DFT results

According to r2SCAN meta-GGA, Ca2Pd6Sb in C2/m, No. 12 has a Pd 4d electron count per atom (filled states) of 9.5, an occupied Pd 4d band centre relative to E_F of -2.83 eV, a Sb 5s electron count per atom (filled states) of 1.6, an occupied Sb 5s band centre relative to E_F of -10.47 eV, a Sb 5p electron count per atom (filled states) of 3.4 and an occupied Sb 5p band centre relative to E_F of -4.37 eV.
According to r²SCAN+rVV10, FrLaTe3Zn in Cmcm, No. 63 has a La 5d electron count per atom (filled states) of 1.9, a La 4f electron count per atom (filled states) of 0.2, a barycentre of the filled part of the La 4f band referenced to the valence band edge E_v of -0.81 eV, a Zn 3d electron count per atom (filled states) of 10, a barycentre of the filled part of the Zn 3d band referenced to the valence band edge E_v of -6.65 eV and a Te 5s electron count per atom (filled states) of 1.8.
At the r2SCAN meta-GGA level, Au3Ga2Zn in Pmmn, No. 59 shows an Au 5d electron count per atom (filled states) of 9.6, an occupied Au 5d band centre relative to E_F of -5.16 eV, a Zn 3d electron count per atom (filled states) of 10, an occupied Zn 3d band centre relative to E_F of -7.64 eV, a Ga 4s electron count per atom (filled states) of 1.4 and an occupied Ga 4s band centre relative to E_F of -6.47 eV.
According to r²SCAN+rVV10, Sb8Se24Sn5Tl4 in C2/m, No. 12 has a Sb 5s electron count per atom (filled states) of 1.9, an occupied Sb 5s band centre relative to E_F of -8.55 eV, a Sb 5p electron count per atom (filled states) of 2.5, a Se 4p electron count per atom (filled states) of 4.5 and an occupied Se 4p band centre relative to E_F of -2.86 eV.